Relaxed structures from a DFT study of an O vacancy near the interface of amorphous La2O3 on amorphous SiO2

They can include metastable forms and reference structures, such as a clean host or a free molecule. Learned potentials proposed many of the starting structures, and made any amorphous part.

A periodic cell (La36O123Si35, charge -2), relaxed in HSE06:
194
Lattice="11 0 0 0 11 0 0 0 26.0342" pbc="T T T"
Si 1.353 3.877 0.097
La 4.865 10.449 0.084
O 5.662 8.102 0.234
O 0.974 8.185 0.332
La 1.291 0.857 0.495
O 7.375 10.791 0.535
O 9.939 0.387 0.825
La 8.705 3.022 0.829
O 0.1 3.216 0.867
O 2.707 3.312 0.861
La 10.321 6.49 1.032
O 2.989 10.484 1.076
O 6.142 3.29 1.531
La 2.81 7.014 1.454
O 8.807 4.951 2.264
La 7.19 8.978 2.439
O 5.373 10.587 2.387
O 9.442 8.244 2.572
O 0.89 6.223 2.684
O 8.59 2.02 2.833
La 6.469 5.308 2.833
O 1.228 0.85 2.895
O 4.096 5.652 2.906
O 2.958 8.328 3.343
La 10.026 10.997 3.311
La 6.357 1.512 3.446
La 2.718 3.77 3.39
La 3.134 10.641 3.481
O 4.06 2.112 3.971
O 6.381 7.457 3.975
O 7.826 10.258 4.279
La 9.566 3.843 4.353
La 0.022 7.522 4.405
O 6.95 4.028 4.549
O 0.976 3.553 4.9
O 0.263 9.777 4.927
O 10.032 1.583 5.044
La 3.977 7.118 4.975
O 3.584 4.832 5.571
O 6.319 1.434 5.747
O 10.057 5.699 5.681
La 1.151 1.389 5.858
O 2.969 10.678 5.927
La 7.354 8.553 5.997
O 1.788 7.307 6.071
La 5.382 3.511 6.238
La 8.439 1.008 6.546
La 1.461 5.034 6.774
O 5.185 8.179 6.781
La 1.247 9.376 7.173
O 9.136 8.067 7.31
O 8.722 3.135 7.489
O 10.589 0.169 7.634
O 7.301 10.244 7.615
La 4.798 10.545 7.597
O 1.496 2.703 7.723
O 6.304 4.975 8.034
La 8.912 5.778 7.952
O 5.023 2.034 8.242
O 10.966 5.116 8.597
O 2.797 10.196 8.64
O 2.948 5.244 8.828
La 10.536 2.764 9.135
La 4.847 6.714 9.069
La 9.127 9.748 9.073
La 7.026 2.988 9.231
La 3.153 2.792 9.39
O 5.122 9.048 9.772
O 8.769 1.324 9.858
O 8.659 4.365 10.13
La 1.26 5.904 10.459
O 1.157 3.525 10.727
La 2.958 9.797 10.832
O 2.76 1.16 11.026
O 6.008 6.444 11.149
O 3.182 7.159 11.088
O 8.494 9.975 11.429
O 6.529 2.409 11.528
O 4.16 3.769 11.523
La 6.488 8.747 11.566
La 8.1 5.427 11.993
La 8.564 1.19 12.109
Si 5.404 3.167 12.397
O 5.015 10.498 12.398
La 2.041 2.534 12.601
La 10.179 8.73 12.596
O 10.72 6.278 12.694
La 4.29 6.064 12.767
O 0.012 1.462 12.976
O 1.512 9.591 13.016
O 8.867 3.421 13.219
O 6.008 4.421 13.196
O 1.962 5.003 13.228
O 4.656 2.052 13.375
O 8.202 7.621 13.409
Si 4.782 0.441 13.648
Si 0.606 5.606 13.863
O 5.695 7.707 13.873
O 9.492 10.686 13.979
O 3.322 0.152 14.323
Si 10.59 0.775 14.386
Si 2.033 10.153 14.412
Si 7.12 7.747 14.605
O 6.055 0.327 14.68
Si 9.47 3.497 14.69
O 10.771 4.489 14.715
O 1.001 6.779 14.975
O 0.886 0.084 15.134
O 9.951 2.034 15.257
O 2.526 8.897 15.342
O 3.58 6.37 15.459
O 7.331 9.126 15.457
O 8.309 4.083 15.702
O 7.412 6.582 15.714
Si 2.271 7.369 15.75
Si 6.689 10.513 15.918
O 5.679 4.744 16.243
Si 7.281 5.129 16.368
Si 4.277 5.426 16.625
O 7.801 0.403 16.703
O 5.463 10.237 16.947
O 3.148 4.32 16.994
O 2.132 7.372 17.371
O 1.018 2.867 17.743
O 4.511 6.415 17.891
Si 8.309 1.161 18.02
O 7.659 5.169 17.968
O 9.919 1.337 18.103
O 7.605 2.605 18.2
Si 2.416 3.53 18.193
Si 3.361 7.433 18.428
Si 5.216 9.88 18.484
O 3.447 2.374 18.64
O 3.951 8.905 18.607
Si 10.789 2.539 18.749
O 9.815 3.829 18.904
Si 8.194 3.953 18.887
O 6.557 9.169 19.095
O 4.868 0.233 19.303
O 7.9 0.365 19.355
O 1.981 4.511 19.418
Si 3.803 1.319 19.807
O 2.853 6.925 19.846
Si 7.641 9.943 20.023
O 0.384 2.155 20.215
O 9.081 9.23 20.241
O 2.465 0.556 20.292
O 7.706 4.076 20.423
Si 2.515 5.526 20.553
O 4.438 2.191 21.013
Si 1.134 1.018 21.102
O 3.859 4.835 21.107
O 0.326 8.196 21.219
O 0.1 10.794 21.188
Si 10.281 9.42 21.337
O 6.879 10.189 21.412
O 1.491 5.929 21.75
Si 4.432 3.553 21.881
Si 7.499 3.818 22.001
O 2.857 8.104 22.222
O 5.918 3.905 22.34
Si 1.343 7.483 22.264
O 1.657 1.579 22.525
O 8.012 2.35 22.484
O 9.554 9.443 22.761
O 8.211 4.968 22.855
Si 6.311 10.111 22.888
O 4.759 9.694 23.018
O 3.546 3.334 23.211
Si 3.87 8.395 23.429
O 6.368 0.561 23.59
O 7.17 9.037 23.723
Si 2.478 2.21 23.789
O 4.886 7.207 23.79
O 0.845 7.766 23.763
Si 7.553 1.656 23.895
O 8.992 7.142 23.935
Si 8.75 8.713 23.932
Si 8.326 5.702 24.296
O 8.792 0.844 24.564
O 1.388 3.03 24.672
O 0.941 10.335 24.745
O 3.373 1.333 24.794
O 3.05 8.725 24.793
O 6.984 2.724 24.921
O 6.864 6.006 24.955
Si 1.347 8.833 24.959
Si 5.5 6.835 25.276
O 9.203 4.978 25.384
O 9.17 9.298 25.369
La 4.857 3.485 25.791
Si 8.817 10.822 25.877
O 1.349 5.453 26.028
O 4.531 5.763 25.977

A periodic cell (La72O247Si70, charge +2), relaxed in HSE06:
389
Lattice="11 11 0 -11 11 0 0 0 26.0342" pbc="T T T"
Si 1.458 3.901 0.038
O 1.28 16.535 0.04
O 4.646 5.763 0.052
La 5.088 10.416 0.064
La -6.135 10.487 0.099
Si 1.25 14.96 0.213
O -5.365 8.141 0.293
O 5.736 8.107 0.268
O 0.949 8.193 0.325
O 0.913 19.261 0.273
La -9.646 11.86 0.432
La 1.415 11.863 0.457
O 7.474 10.718 0.64
O -3.576 10.945 0.591
La -2.346 14.097 0.737
La -2.111 2.995 0.773
O 0.182 3.31 0.837
O -0.997 11.488 0.816
O 9.995 11.471 0.814
O 2.778 3.35 0.865
La -0.641 6.427 0.885
O 2.644 14.4 0.898
La -0.754 17.602 0.888
O 3.189 10.565 1.038
O -8.036 10.365 1.108
O 0.046 14.379 1.131
La 2.838 7.053 1.344
La 2.735 18.196 1.381
O -4.829 14.259 1.459
O 5.534 14.498 1.762
O -2.285 16.123 2.115
O -2.168 4.878 2.237
O -1.643 8.015 2.449
La -3.732 9.118 2.421
O -5.689 10.722 2.408
O 5.524 10.635 2.486
O 0.973 6.128 2.575
O -1.38 19.52 2.637
La -4.49 5.58 2.673
La 7.307 9.024 2.657
O 0.7 17.178 2.654
O -9.805 11.937 2.811
O 8.496 13.06 2.811
La -4.632 16.325 2.75
O 4.014 5.723 2.916
O 1.384 11.73 2.933
O -2.311 13.188 2.9
O 4.2 17.082 2.916
La 3.175 15.047 3.238
O 2.921 8.35 3.299
La -0.848 11.141 3.275
La 10.076 11.084 3.257
La 6.259 12.771 3.347
La 2.5 4.009 3.353
La 3.317 10.551 3.388
La -4.506 12.603 3.367
O 2.536 19.347 3.4
La -7.936 10.645 3.486
La -0.8 15.06 3.803
O -4.558 7.65 4.015
O 6.368 7.469 4.078
O -3.038 10.468 4.126
La -0.092 7.376 4.249
O 3.956 13.219 4.34
La 0.287 18.716 4.254
La -1.73 3.899 4.38
O -4.21 4.236 4.393
O -4.664 14.89 4.362
O 8.05 10.097 4.612
O -7.661 13.152 4.562
O 1.374 14.83 4.651
O 0.711 3.928 4.915
La 3.953 7.145 4.946
O -0.972 1.692 4.979
La -6.885 7.429 5.012
O -0.205 9.547 4.993
O -0.546 12.77 4.969
O 0.662 21.14 4.963
La 1.697 12.696 5.486
O -0.812 16.688 5.52
La 1.203 1.687 5.587
O 3.463 4.972 5.557
O -1.723 6.159 5.626
O 6.605 12.737 5.584
O 3.783 16.148 5.612
O -4.644 12.427 5.69
O -7.424 9.936 5.861
O 2.956 10.574 5.929
O 1.631 7.333 6.021
La -3.289 8.305 5.988
La 7.348 8.412 6.2
La -2.416 12.069 6.205
La -5.923 14.338 6.166
La 5.426 14.62 6.223
O 1.821 18.459 6.222
La 8.459 11.839 6.433
La 1.595 16.169 6.693
La 1.553 5.125 6.89
O -5.364 7.94 6.924
O 5.152 8.105 6.934
La 1.196 9.475 6.919
La -9.427 9.61 7.028
O -3.44 10.311 7.409
O -2.2 3.075 7.528
O 1.595 2.694 7.637
O 7.256 10.219 7.63
La -5.878 10.447 7.561
O 1.689 13.736 7.561
O -2.186 13.99 7.581
La -2.041 16.501 7.673
La 4.759 10.372 7.779
O 10.64 11.174 7.777
O -2.105 18.825 7.824
O -0.458 11.196 7.86
La -2.186 5.596 7.999
O -4.696 15.926 7.955
O -4.658 4.839 8.15
O -2.093 7.907 8.108
O 5.069 12.904 8.217
O -5.864 12.897 8.279
O 0.022 16.099 8.508
O -0.017 5.128 8.691
O 2.623 9.731 8.738
O -8.046 10.68 8.65
O 2.983 5.388 8.791
O 3 16.291 8.805
La -0.306 13.542 8.944
La -0.396 2.611 9.011
La -6.032 6.668 9.005
La 4.898 6.652 9.009
La 9.443 9.735 9.144
La -1.943 9.987 9.082
La 7.077 13.785 9.224
La -3.951 14.005 9.181
La 3.258 13.86 9.306
La -7.87 13.136 9.359
O -5.779 9.035 9.729
O 5.135 9.141 9.829
O 8.901 12.265 9.984
O -2.11 12.326 10.06
O -2.469 15.634 10.079
O -2.446 4.402 10.173
La 1.25 16.855 10.373
O 0.328 19.747 10.434
La 1.456 5.568 10.506
O 1.198 14.505 10.604
O 1.245 3.294 10.662
La -8.188 9.669 10.817
La 3.055 9.765 10.909
O 2.747 12.121 10.866
O -4.817 6.537 11.117
O 6.152 6.569 11.116
O 3.216 18.166 11.062
O 3.184 7.174 11.163
O -8.312 11.924 11.226
O 8.603 9.752 11.364
O -6.888 14.661 11.414
O -2.305 9.653 11.511
O -4.465 13.351 11.475
O 6.549 13.363 11.544
O 4.18 14.757 11.472
La -4.6 8.77 11.649
La 6.486 8.811 11.654
La -2.97 5.248 12.127
La -2.94 16.343 12.076
La 8.597 12.122 12.188
La -2.466 12.191 12.219
Si -5.633 14.108 12.292
O -6.084 10.418 12.413
O 5.017 10.517 12.418
Si 5.395 14.13 12.366
La 2.029 13.496 12.482
O -0.311 17.256 12.535
O -0.346 6.332 12.584
La -0.634 19.742 12.609
La 2.063 2.471 12.667
La 4.323 6.079 12.784
La 4.242 17.034 12.75
O 0.006 1.467 13.014
O -9.402 9.625 13.043
O 1.39 9.598 12.972
O 0.016 12.429 13.018
O 1.878 5.001 13.1
La -0.955 8.748 13.141
O -5.018 15.389 13.058
O 1.917 15.981 13.089
O -2.153 14.344 13.23
O 5.985 15.405 13.155
O -2.23 3.288 13.299
O -6.336 13.013 13.318
O 4.611 13.053 13.344
O -2.772 18.639 13.364
O -2.866 7.465 13.471
Si -6.223 11.41 13.65
Si 4.747 11.455 13.675
Si 0.579 16.618 13.737
Si 0.535 5.625 13.756
O 5.72 7.71 13.829
O -5.37 7.665 13.874
O 9.536 10.671 13.985
O -1.575 10.778 14.123
O 3.234 11.165 14.221
Si -0.384 0.771 14.438
Si 1.983 10.137 14.369
O -7.638 11.179 14.417
Si -8.907 10.158 14.467
Si -0.401 11.832 14.469
O -0.311 4.518 14.601
Si 7.152 7.772 14.581
O -4.881 11.293 14.59
O -0.284 15.565 14.627
Si -1.563 3.467 14.746
Si -3.97 7.673 14.658
O 5.967 11.336 14.739
Si -1.541 14.528 14.704
O 0.93 6.823 14.85
O 1.009 17.839 14.779
O 2.522 8.862 15.225
O 0.841 11.01 15.161
O -10.086 11.07 15.16
O -1.007 2.036 15.31
O -8.425 8.863 15.33
O -0.983 13.115 15.311
O 3.499 6.324 15.366
O -3.652 9.105 15.373
O 7.301 9.167 15.409
O 3.526 17.272 15.385
O -2.738 15.116 15.644
O -2.697 4.106 15.742
Si 2.22 7.349 15.678
O -3.59 17.599 15.673
Si 2.258 18.328 15.681
O -3.695 6.563 15.804
Si -4.291 10.497 15.88
Si 6.671 10.534 15.963
O -5.373 15.78 16.144
O 5.636 15.672 16.222
Si -3.772 16.151 16.335
Si -3.783 5.088 16.441
Si 4.212 5.415 16.576
Si 4.226 16.357 16.598
O -3.192 11.383 16.67
O 7.816 11.45 16.655
O 3.086 4.313 16.948
O -5.53 10.205 16.87
O 3.114 15.247 16.973
O 5.511 10.265 17.051
O 2.07 7.366 17.287
O 2.076 18.299 17.289
O 0.891 2.96 17.746
O 0.99 13.829 17.736
O 4.445 6.436 17.805
O 4.457 17.389 17.821
O -3.416 16.167 17.922
O -3.439 5.129 18.036
Si -2.73 12.146 18.016
Si 8.264 12.157 18.034
O -1.123 12.319 18.101
O -1.135 1.36 18.161
Si 2.339 3.539 18.164
O -3.435 13.596 18.154
O 7.528 13.582 18.246
Si 2.379 14.497 18.203
Si 3.295 7.444 18.369
Si -5.823 9.866 18.415
Si 3.311 18.419 18.351
O -7.098 8.895 18.47
O 3.863 8.924 18.521
Si 5.149 9.88 18.567
O -7.663 13.338 18.554
O 3.397 13.352 18.701
Si -0.262 13.542 18.725
Si -0.281 2.576 18.808
O -1.226 14.845 18.799
Si -2.844 14.953 18.829
O -1.303 3.819 19.046
Si -2.923 3.919 18.986
O -4.498 9.157 19.064
O 6.43 9.119 19.245
O -6.185 11.23 19.205
O -3.172 11.349 19.334
O 7.805 11.293 19.298
O 1.978 4.524 19.402
O 4.758 11.202 19.414
O 1.944 15.522 19.388
Si -7.247 12.313 19.729
O 2.815 6.939 19.796
O 2.811 17.952 19.784
Si 3.707 12.316 19.9
Si -3.414 9.922 20.005
Si 7.582 9.919 20.067
O 0.398 2.186 20.232
O -1.965 9.226 20.237
O 0.288 13.204 20.215
O 9.03 9.216 20.259
O -8.554 11.535 20.267
O 2.354 11.592 20.4
O -3.304 15.099 20.365
O -3.49 4.03 20.502
Si 2.49 5.548 20.535
Si 2.494 16.552 20.503
O -6.589 13.223 20.899
O 3.86 15.876 21.037
O 3.824 4.866 21.125
Si -9.873 12.01 21.085
Si 0.996 12.082 21.149
O 4.323 13.205 21.112
O 0.351 8.278 21.203
O -0.043 10.863 21.24
O 0.339 19.233 21.176
O 0.052 21.821 21.157
Si -0.77 9.434 21.337
Si -0.735 20.43 21.311
O -4.172 10.145 21.404
O 6.904 10.276 21.485
O 1.454 5.967 21.718
O 1.493 16.959 21.718
Si -6.569 14.55 21.814
Si 4.291 14.605 21.915
Si -3.499 14.854 21.939
Si -3.672 3.858 22.095
Si 1.338 7.517 22.241
O -8.12 8.121 22.208
O 2.882 8.074 22.249
Si 1.355 18.514 22.215
O -5.081 14.895 22.276
O -2.943 13.404 22.435
O -9.319 12.529 22.52
O 5.755 14.886 22.516
O 1.444 12.693 22.582
O 7.893 13.437 22.657
O -1.489 9.362 22.769
O -2.813 16.033 22.785
O -1.429 20.442 22.757
O -2.988 5.083 22.879
Si 6.318 10.112 22.941
Si -4.704 10.151 22.892
O 4.778 9.658 23.098
O -6.261 9.76 23.071
O -7.398 14.266 23.178
O 3.278 14.527 23.18
Si -7.124 8.427 23.424
Si 3.883 8.347 23.468
O -4.598 11.622 23.548
O 0.82 7.801 23.743
O 6.322 11.536 23.724
O 0.839 18.806 23.713
O -6.072 7.268 23.805
O -3.864 9.105 23.789
O 7.202 9.052 23.777
Si -3.414 12.716 23.836
Si -8.473 13.157 23.753
Si 2.279 13.366 23.801
O 4.912 7.171 23.851
Si -2.21 19.726 23.939
Si -2.293 8.751 23.995
Si 7.473 12.669 24.029
O -1.967 18.154 23.998
O -2.099 7.173 24.153
Si -2.641 16.694 24.247
Si -2.789 5.718 24.352
O -2.182 11.94 24.565
O 8.76 11.877 24.631
O 1.461 2.993 24.663
O -10.03 10.39 24.688
O -7.966 8.715 24.792
O 3.047 8.654 24.832
O 1.006 10.355 24.779
O -7.59 12.301 24.805
O 3.26 12.531 24.769
O -3.988 13.8 24.85
O 1.193 14.081 24.804
Si 1.349 8.829 24.945
Si 1.334 19.875 24.889
O -4.074 16.987 24.979
O -4.222 5.959 25.118
O 6.895 13.636 25.163
O -1.86 4.906 25.338
Si 5.578 6.83 25.317
Si -5.562 6.885 25.32
O -1.73 15.928 25.289
O 9.255 9.32 25.367
O -1.829 9.404 25.39
La -6.108 14.497 25.679
La 4.723 14.577 25.695
O 1.457 5.473 25.9
Si 8.874 10.818 25.905
Si -2.146 10.932 25.881
O 4.384 16.865 25.978

A periodic cell (La72O247Si70, charge +1, net moment 1 μB), relaxed in HSE06:
389
Lattice="11 11 0 -11 11 0 0 0 26.0342" pbc="T T T"
O 4.568 5.769 0.007
La 4.966 10.442 0.017
La -6.141 10.489 0.044
Si 1.389 3.837 0.073
Si 1.334 14.879 0.079
O -5.355 8.14 0.23
O 0.949 8.136 0.322
O 5.682 8.116 0.257
O 0.953 19.221 0.253
O -3.608 10.893 0.536
La -9.685 11.821 0.487
La 1.356 11.827 0.458
O 7.415 10.742 0.565
La -2.25 2.945 0.793
O -1.042 11.434 0.834
La -2.273 14.042 0.804
O 2.725 14.357 0.816
O 0.121 3.214 0.862
O 2.741 3.306 0.867
La -0.669 6.385 0.909
O 9.96 11.402 0.854
O 0.126 14.236 0.945
La -0.628 17.498 0.893
O 3.091 10.458 1.048
O -8.025 10.354 1.111
La 2.798 6.979 1.386
La 2.838 18.278 1.383
O -4.823 14.336 1.543
O 5.945 14.427 1.579
O -2.154 4.854 2.217
O -2.145 16.038 2.219
La -3.733 9.059 2.353
O -5.647 10.663 2.368
O 5.44 10.666 2.445
O -1.617 8.03 2.488
O 0.939 6.078 2.586
La 7.254 9.074 2.595
O 0.991 17.276 2.557
O -1.44 19.446 2.643
La -4.446 5.465 2.726
La -4.512 16.393 2.803
O 4.112 5.71 2.95
O 1.307 11.694 2.918
O -9.735 11.882 2.947
O 8.483 12.985 2.865
O -2.349 13.114 2.924
O 4.189 16.928 2.878
La 2.806 15.113 3.207
La 10.052 10.993 3.325
La -0.911 11.114 3.307
La 6.207 12.751 3.349
La 2.716 3.841 3.358
O 2.757 8.283 3.367
O -8.232 8.41 3.439
La 3.234 10.517 3.385
La -4.624 12.582 3.379
La -7.818 10.699 3.475
O -4.576 7.586 3.948
O 6.348 7.546 4.053
O -6.947 13.174 4.056
La 0.074 7.462 4.24
O -3.118 10.35 4.177
O 3.766 13.264 4.151
La -1.296 14.985 4.21
La -1.446 3.855 4.273
La 0.231 18.634 4.257
O -4.109 4.188 4.492
O 7.956 10.164 4.555
O -4.039 15.213 4.572
O 1.086 14.897 4.716
O 0.947 3.65 4.87
La -6.911 7.242 4.941
La 3.955 7.138 4.976
O -0.151 9.621 5.034
O -0.608 12.725 5.014
O 0.366 20.867 5
O -0.944 1.617 5.058
La 1.657 12.72 5.45
O 3.549 4.918 5.605
O -1.088 5.777 5.635
O 6.313 12.599 5.618
O 3.652 16.033 5.579
La 1.196 1.463 5.745
O -4.518 12.594 5.67
O -0.952 16.838 5.673
La -3.473 8.546 5.894
O 2.899 10.638 5.911
O 1.716 7.368 6.096
O -7.957 10.732 6.12
O 1.842 18.392 6.106
La 7.384 8.454 6.171
La -5.616 14.529 6.178
La 5.391 14.652 6.232
La -2.399 12.051 6.304
La 8.311 11.952 6.388
O -5.608 8.226 6.741
La 1.505 16.162 6.75
La 1.436 5.095 6.756
O 5.186 8.151 6.905
La 1.131 9.52 7.024
La 1.46 20.426 7.125
O -3.61 10.374 7.364
O -2.306 3.062 7.569
O 7.306 10.278 7.626
O 1.634 13.724 7.582
O -2.166 14.044 7.608
O 1.561 2.73 7.653
La -6.009 10.482 7.699
La 4.752 10.455 7.699
La -2.186 5.624 7.846
O -2.221 7.931 7.783
O 10.707 11.235 7.828
La -2.1 16.59 7.844
O -0.624 11.15 7.927
O -2.157 18.905 7.926
O -4.723 15.945 8.028
O -4.716 5 8.061
O 5.072 13.015 8.249
O -5.902 12.98 8.283
O -0.066 5.125 8.6
O 0.001 16.181 8.603
O -7.842 9.355 8.716
O 2.696 9.973 8.671
O 2.935 5.271 8.844
O 2.969 16.34 8.863
La -0.403 2.625 9.022
La 4.822 6.714 9.042
La -0.332 13.483 8.986
La -6.101 6.937 9.051
La -2.191 9.847 9.114
La 9.33 9.872 9.164
La -7.793 13.822 9.305
La 3.229 13.889 9.327
La -3.93 13.96 9.256
La 7.038 13.961 9.27
O -5.032 9.113 9.625
O 5.093 9.128 9.804
O 8.876 12.344 10.041
O -2.51 4.588 10.148
O -2.186 12.367 10.075
O -2.53 15.639 10.141
La 1.277 16.846 10.423
La 1.249 5.795 10.454
O 0.233 19.906 10.532
O 1.172 14.516 10.632
O 1.141 3.51 10.662
O -8.441 12.094 10.792
La -8.469 9.715 10.897
La 2.961 9.819 10.866
O 2.716 12.171 10.905
O 6.074 6.564 11.119
O 3.148 7.186 11.087
O 3.265 18.316 11.099
O -4.901 6.6 11.188
O 8.487 9.814 11.4
O -2.417 9.783 11.549
O -6.866 14.735 11.47
O 4.154 14.785 11.51
O -4.475 13.38 11.558
O 6.522 13.396 11.572
La 6.391 8.827 11.654
La -4.615 8.863 11.773
La -2.99 5.347 12.139
La -3.003 16.344 12.138
La 8.53 12.162 12.228
La -2.447 12.182 12.251
O -6.286 10.443 12.403
O 4.933 10.535 12.416
Si -5.646 14.128 12.371
Si 5.373 14.164 12.401
La 2.003 2.488 12.5
La 2.018 13.539 12.521
O -0.371 6.296 12.643
O -0.358 17.291 12.59
La -0.759 19.774 12.657
La 4.241 6.076 12.757
La 4.271 17.101 12.767
La -0.845 8.763 12.921
O 1.482 9.649 13.044
O 0.024 12.439 13.027
O 0.032 1.444 13.055
O 1.881 5.005 13.1
O -9.524 9.659 13.143
O 1.902 16.053 13.068
O -5.059 15.402 13.16
O 5.983 15.433 13.18
O -2.18 3.357 13.261
O -6.426 13.015 13.321
O -2.161 14.367 13.257
O -2.846 18.615 13.347
O 4.602 13.073 13.377
O -2.844 7.586 13.46
Si -6.326 11.411 13.666
Si 4.759 11.47 13.693
Si 0.549 5.608 13.792
O 5.658 7.698 13.848
Si 0.563 16.644 13.759
O -5.346 7.661 13.976
O 9.489 10.696 14.014
O -1.492 10.716 14.11
O 3.321 11.163 14.383
Si -0.413 0.777 14.474
Si 2.042 10.16 14.46
O -7.725 11.205 14.47
Si -0.369 11.809 14.476
Si 7.095 7.747 14.579
Si -8.988 10.177 14.559
O -4.956 11.249 14.56
O -0.244 15.531 14.634
Si -1.555 3.491 14.732
O -0.267 4.499 14.661
Si -3.911 7.723 14.69
O 6.076 11.349 14.655
Si -1.523 14.518 14.721
O 0.98 17.836 14.84
O 0.969 6.808 14.869
O 0.901 11.074 15.207
O -1.065 2.044 15.309
O 2.527 8.86 15.315
O -10.165 11.067 15.271
O -0.994 13.087 15.306
O 3.525 6.308 15.394
O -8.47 8.878 15.392
O -3.658 9.144 15.447
O 7.305 9.139 15.395
O 3.512 17.303 15.4
O -2.708 4.11 15.709
Si 2.241 7.331 15.716
O -2.692 15.116 15.691
O -3.609 17.578 15.669
Si 2.234 18.334 15.724
O -3.583 6.591 15.801
Si -4.329 10.533 15.888
Si 6.689 10.523 15.918
O -5.342 15.735 16.187
O 5.66 15.738 16.2
Si -3.751 5.12 16.42
Si -3.75 16.139 16.365
Si 4.239 5.382 16.588
O -3.239 11.483 16.618
Si 4.242 16.391 16.592
O 7.815 11.388 16.697
O -5.547 10.263 16.91
O 5.455 10.256 16.927
O 3.118 4.272 16.953
O 3.137 15.272 16.968
O 2.091 7.311 17.327
O 2.077 18.285 17.336
O 0.983 13.869 17.727
O 0.962 2.871 17.752
O 4.475 6.39 17.829
O 4.484 17.412 17.821
O -3.397 5.133 18.012
Si 8.286 12.136 18.046
Si -2.733 12.176 17.987
O -3.381 16.181 17.954
O -1.124 12.348 18.076
O -1.108 1.316 18.153
Si 2.381 3.509 18.178
O -3.436 13.617 18.199
O 7.573 13.578 18.205
Si 2.393 14.505 18.183
Si 3.33 7.404 18.387
Si -5.823 9.868 18.445
Si 3.329 18.415 18.376
O -7.102 8.901 18.489
O 3.908 8.884 18.507
Si 5.176 9.863 18.46
O -7.595 13.348 18.621
O 3.405 13.337 18.635
Si -0.249 13.544 18.733
Si -0.242 2.531 18.789
Si -2.857 3.915 18.931
O -1.219 14.839 18.879
Si -2.837 14.966 18.88
O -1.238 3.805 18.962
O -4.501 9.138 19.075
O 6.51 9.137 19.069
O -6.17 11.209 19.276
O 4.808 11.192 19.305
O -3.152 11.317 19.271
O 1.978 4.517 19.387
O 7.833 11.332 19.358
O 1.982 15.508 19.395
O 2.867 6.912 19.825
Si -7.232 12.296 19.787
Si 3.746 12.284 19.808
O 2.873 17.921 19.815
Si -3.396 9.913 19.985
Si 7.598 9.895 20.008
O 0.387 2.16 20.243
O -1.954 9.206 20.223
O 9.052 9.206 20.212
O 0.342 13.155 20.197
O -8.562 11.521 20.274
O 2.403 11.53 20.293
O -3.324 15.11 20.411
O -3.384 4.029 20.454
Si 2.501 5.516 20.539
Si 2.529 16.521 20.524
O -6.591 13.168 20.993
O 4.379 13.158 21.02
O 3.816 4.806 21.135
Si -9.878 11.99 21.102
Si 1.07 12.009 21.091
O 3.872 15.822 21.077
O 0.344 8.22 21.19
O 0.013 10.806 21.192
O 0.335 19.2 21.151
O 0.057 21.791 21.179
Si -0.752 9.399 21.317
Si -0.737 20.399 21.294
O 6.84 10.104 21.41
O -4.128 10.193 21.387
O 1.467 5.934 21.721
O 1.517 16.943 21.725
Si -6.587 14.517 21.876
Si 4.377 14.526 21.873
Si -3.569 3.817 22.037
Si -3.522 14.849 21.985
Si 1.339 7.485 22.238
O -8.128 8.138 22.177
O 2.871 8.074 22.236
Si 1.359 18.505 22.198
O -5.101 14.881 22.336
O 5.852 14.83 22.417
O -9.318 12.51 22.531
O 1.59 12.561 22.521
O -2.964 13.399 22.476
O 8.006 13.387 22.563
O -1.45 20.382 22.73
O -2.908 5.033 22.85
O -1.461 9.351 22.754
O -2.839 16.021 22.84
Si -4.679 10.138 22.868
Si 6.324 10.056 22.901
O -6.239 9.748 23.018
O 4.771 9.661 23.111
O -7.429 14.261 23.237
O 3.447 14.355 23.187
Si -7.121 8.432 23.384
Si 3.872 8.344 23.456
O 6.402 11.511 23.601
O -4.591 11.587 23.576
O 0.822 7.762 23.739
O -3.846 9.058 23.729
O 0.845 18.812 23.693
O 4.903 7.167 23.825
O -6.09 7.255 23.761
O 7.194 8.999 23.753
Si -8.496 13.128 23.791
Si 2.419 13.198 23.767
Si 7.545 12.637 23.936
Si -3.419 12.695 23.876
Si -2.22 19.691 23.939
Si -2.276 8.713 23.963
O -1.964 18.122 24.041
O -2.072 7.137 24.116
Si -2.764 5.68 24.324
Si -2.672 16.681 24.303
O -2.167 11.912 24.561
O 8.808 11.865 24.615
O 1.41 2.925 24.696
O -10.046 10.384 24.714
O 1.322 13.971 24.697
O -7.954 8.746 24.753
O 3.036 8.651 24.817
O 0.957 10.309 24.782
O -7.604 12.263 24.826
O 3.345 12.34 24.767
Si 1.338 8.791 24.95
O -3.995 13.746 24.922
Si 1.343 19.87 24.877
O -4.225 5.942 25.026
O 6.936 13.64 25.012
O -4.11 16.985 25.021
Si 5.531 6.837 25.312
Si -5.55 6.874 25.267
O -1.88 4.876 25.355
O 9.236 9.309 25.355
O -1.843 9.361 25.372
O -1.776 15.909 25.351
La 4.825 14.589 25.674
La -6.101 14.511 25.754
O 1.389 5.408 25.93
Si 8.853 10.804 25.893
Si -2.163 10.889 25.863
O 1.308 16.453 25.957
O 4.411 16.86 25.952
